Formula & Case & Theory & Total spin-up minus spin-down population of the Ag atoms [electrons] & Total spin-up minus spin-down population of the Al atoms [electrons] & Total spin-up minus spin-down population of the O atoms [electrons] \\
\hline
α-Al2O3 & substitutional silver on the aluminum site (AgAl), charge -1, spin 1/2, about C1 symmetry & DD-PBE0 on HSE06 geometries & 0.57 & -0.01 & 0.44 \\